Simulation summary

V₂RuGe in F4̄3m, No. 216 / r2SCAN / formation energy: -0.38 eV per atom
MgZr₄N₅ in C2/m, No. 12 / r2SCAN / theoretical band gap: 0.00 eV